Simulation summary

When MoPt₂Ag in #123 is calculated with PBEsol, the Debye temperature ΘD from the average sound velocity is 328.9 K. We ran PET-MAD-S 1.6 (machine-learned potential) on Li2BrClF8 in P-4 (remark: doubtful: it relaxed to a cell whose proportions differ from the given one's by over 8%) and found that its Debye temperature ΘD from the average sound velocity is 247.5 K. When Ti₂NiAu in #99 is calculated with HSEsol, the Debye temperature ΘD from the average sound velocity is 365.4 K. When BaC₂N₂Se₂ in #15 is calculated with PBEsol, the Debye temperature ΘD from the average sound velocity is 183.3 K. We ran PBEsol on Sn₂CGe in #160 and found that its Debye temperature ΘD from the average sound velocity is 290.9 K. When Cs₂SN₂ in #166 is calculated with AM05, the Debye temperature ΘD from the average sound velocity is 172.7 K. When ZnCd3S2Te2 in Cm is calculated with PBEsol, the Debye temperature ΘD from the average sound velocity is 198.6 K. We ran PBEsol on TiNbPtAl₃ in #38 and found that its Debye temperature ΘD from the average sound velocity is 442.3 K. When ordered Cd₀.₇₅Zn₀.₂₅Te in #25 is calculated with MACE-MPA-0 (machine-learned potential), the Debye temperature ΘD from the average sound velocity is 161.3 K. We ran PBEsol on Na2SnGeBr6 in R3 and found that its Debye temperature ΘD from the average sound velocity is 124.7 K. When ordered ZnSe₀.₇₅Te₀.₂₅ in #160 is calculated with PBEsol, the Debye temperature ΘD from the average sound velocity is 258.5 K. When Cd₃HgSTe₃ in #156 is calculated with SOGGA11, the Debye temperature ΘD from the average sound velocity is 152.0 K.